First-principles data

Ni9GeSb2 (space group P4/mmm) by PET-OMat-S (machine-learned potential) => enthalpy of formation -0.18 eV atom⁻¹